## gas-phase reaction Zr(NH2)3(NMe2) → Zr(NH2)3 + NMe2
a collision-limit estimate on ωB97M(2)//PBE0-D3(BJ) results
remark: not checked against measurements
maximum possible log10 k∞ at 200 °C, k∞ in s⁻¹: -21.6
maximum possible log10 k∞ at 300 °C, k∞ in s⁻¹: -14.6
maximum possible log10 k∞ at 400 °C, k∞ in s⁻¹: -9.6

## bare CoSi2(111), ending in a Si-Co-Si trilayer, F atom (bonded to Si of the surface) of reacted CF2 (split into CF (on Co and Si) and F (on Si)), coverage 0.91 per nm²
PBEsol ΔSCF on r²SCAN+rVV10 geometries results
remark: its lab check passed, but had no case like this; other products may be lower
binding energy E<sub>b</sub> of the fluorine 1s level with respect to the Fermi energy after calibration to one experimental line: 685.15 eV

## Al3Sc (Pm-3m), interstitial Al
r²SCAN + dilute-defect thermodynamics results
remark: not checked against measurements
effective E<sub>f</sub> of the defect in stoichiometric material at low T: 3.18 eV

## m-HfO<sub>2</sub> (-111) slab in vacuum (P21/c, 5 cation layers), each face with 4 O exchanged for NH per 44 Å²
r²SCAN+rVV10 results
remark: not checked against measurements; sensitive to the arrangement of H
absolute value of the vacuum-level discontinuity across the film: 0.00 eV
ionisation energy minus that of the adsorbate-free film (taken from the bulk valence band edge, mean of both sides): -1.91 eV

## Si(100)-(2×1), with one OH and one H on each dimer, and every OH on the same side of the row, band of the symmetric C-H stretch of CH3 bonded to C (3 modes per cell) at the reacting site after the step O-H* + Hf(NEtMe)4 → O-Hf(NEtMe)3* + HNEtMe, 1.2 nm² cell
r²SCAN+rVV10 results
remark: not checked against measurements; this method's intensities are noisy on Si and Ge, and weak ones by twofold or more; the product may have lower forms
infrared intensity I<sub>⊥</sub> (per cell, field perpendicular to the surface plane): 9.8 km/mol

## a-InGaZnO<sub>4</sub> (low density, 5.53 g/cc), O atom (bonded to 2 In and 1 Ga; 3.83 Å from the defect) at an O vacancy holding one H (charge +1; as H on metal; the missing O was bonded to 4 In; nearest metals In at 2.2 Å, In at 2.3 Å, In at 2.5 Å, In at 2.5 Å and Ga at 3.5 Å)
HSE06 on r²SCAN geometries results
remark: such values missed their lab check; a learned potential made the glass
¹⁷O NMR quadrupolar coupling parameter C_Q: 7.11 MHz

## gas-phase reaction ZnH(OtBu) → Zn(OtBu) + H
PBE0-D3(BJ) results
reactant Zn-H distance to the leaving group: 1.497 Å
total Wiberg-Mayer bond index to the leaving ligand: 0.67
relaxed force constant of the bond that breaks: 242 N/m
Bader fragment charge of the leaving ligand before dissociation: -0.30 e
D<sub>e</sub> to unrelaxed fragments: 341 kJ mol⁻¹

## gas-phase dissociative ionization e⁻ + Si(vinyl) → Si + C2H3⁺ + 2 e⁻
B2GP-PLYP-D3(BJ)//ωB97X-D3(BJ) results
remark: not checked against measurements
thermochemical threshold at 0 K: 11.99 eV

## bilayer of α-In2Se3-type Ga2Se3 (fourfold side down) in AbBcA CbBaC stacking, stacking written from the bottom layer up, anion sites capitalized
HSE06-D3(BJ) on r²SCAN+rVV10 geometries results
remark: not checked against measurements; sensitive to the layer spacing, which this method didn't relax
energy relative to AbBcA BaAcB stacking: 1.75 meV per unit cell

## HMe-amd adsorbed on Ni-terminated δ-Ni2Si(100) (axes b < a < c), HMe-amd: N,N'-dimethylacetamidine
rev-vdW-DF2 results
remark: this method missed its lab check
ΔE<sub>ads</sub> (negative for stable adsorption): -1.99 eV
reaction energy to form it from the gases CH<sub>4</sub>, NH<sub>3</sub> and H<sub>2</sub>: 2.56 eV

## a single Pt adatom on Ni(111)
RPBE results
remark: the same calculation in r2SCAN+rVV10 missed its lab check on metal adatoms
adatom adsorption energy E<sub>ads</sub> (gas-phase atom as zero, negative if bound): -4.117 eV

## amorphous Si3N4 with 4.3 NH2 and 4.3 NH per nm², reaction N-H* + Si3H8 → N-SiH2(SiH3)* + SiH4, 1.16 nm² cell, gas at 10 Pa
transition-state theory on r²SCAN+rVV10 results
remark: this method missed its lab check on sticking probabilities; its edge-sharing tetrahedra may be unusually reactive; one patch of a glass that a learned potential made; other bonds change too; the saddle may be that of another motion; the slab has a lower form
Arrhenius activation energy of the reaction from the adsorbed state at 250 °C: 1.20 eV
log10 of the prefactor of the reaction from the adsorbed state in s⁻¹ at 250 °C: 12.6
log10 of the rate constant from the adsorbed state in s⁻¹ at 250 °C: 1.0
lg(k<sub>rev</sub>/s⁻¹), T = 250 °C: -4.5
lg of the reactive collision probability at the surface at 250 °C: -11.3